Simulation summary

According to rSCAN, BaPbHf2O6 [P4/mmm] (at 10 GPa) has a computed lowest direct bandgap of 4.314 eV. At the DFT-HSE06 level, the indium scandium aluminum nitride InScAl<sub>2</sub>N<sub>4</sub> [P3m1, No. 156] (at 3 gigapascals) shows a computed lowest direct bandgap of 2.736 eV. At the GLLB-SC level, PbSi4C7 [P-6] (at 1 GPa) shows a computed lowest direct bandgap of 1.058 eV. According to HSE06@PBE, niobyl phosphate [P4/nmm, No. 129] ((001) in-plane biaxial strain of -3%) has a computed lowest direct bandgap of 5.777 eV. According to DFT-PBEsol, Rb<sub>3</sub>BrI<sub>2</sub> [P4/mmm, No. 123] (constrained to the Cs<sub>3</sub>BrI<sub>2</sub> lattice) has a computed lowest direct bandgap of 3.273 eV. According to PBE+D3(BJ), Mg2GeSiO6 [R3] (-3.6% biaxial strain in the (0001) plane, other dimensions held) has a computed lowest direct bandgap of 5.607 eV. At the PBE0 level, the copper niobium oxide Cu<sub>2</sub>Nb<sub>4</sub>O<sub>11</sub> [C2/m, No. 12] shows a computed lowest direct bandgap of 2.417 eV. According to DFT (LDA), an ultrathin sheet of Ba<sub>2</sub>SnGeSe<sub>4</sub> has a computed lowest direct bandgap of 0.474 eV. According to HSE06@PBE, anhydrous lithium hydroxide [P4/nmm, No. 129] ((001)-plane biaxial strain: +2%, cell clamped out of plane) has a computed lowest direct bandgap of 5.994 eV. At the PBE0@PBE level, AlTaO4 [Pbcn] shows a computed lowest direct bandgap of 5.926 eV. According to GW (G0W0 from PBE), CdZnSeTe [R3m] has a computed lowest direct bandgap of 1.522 eV. According to MS2, rhombohedral tungsten(IV) sulfide ((0001) in-plane biaxial strain of -3.6%) has a computed lowest direct bandgap of 2.291 eV. Experimentally, unstrained WS2 (3R, R3m) has a smallest direct gap of 2.06 eV (77 K, A exciton transition energy, exciton binding not added). According to DFT-PBE, the gallium indium nitride Ga<sub>2</sub>InN<sub>3</sub> [P-3m1, No. 164] ([11-20] axis strained by +2%, remaining dimensions unchanged) (remark: doubtful: the gap is so narrow that the bands may be crossed or inverted) has a computed lowest direct bandgap of 0.902 eV. According to HSE06@PBE, the gallium aluminum arsenide GaAl<sub>2</sub>As<sub>3</sub> [P3m1, No. 156] has a computed lowest direct bandgap of 1.673 eV. According to DFT-HSE06, ordered AlP<sub>0.5</sub>As<sub>0.5</sub> [R3m, No. 160] (at 1 gigapascals) has a computed lowest direct bandgap of 2.988 eV. At the HSE06@PBE level, the indium aluminum arsenide InAl<sub>2</sub>As<sub>3</sub> [C222, No. 21] ([010] axis strained by +1.6%, remaining dimensions unchanged) shows a computed lowest direct bandgap of 1.674 eV.